Computed values

MACE-MPA-0 (machine-learned potential) run on PdCrO2 (space group R-3m) (remark: not the ground state) finished: volume = 12 Å³ per atom
r²SCAN run on cubic TaRu3 (space group Pm-3m) finished: volume = 15 Å³ per atom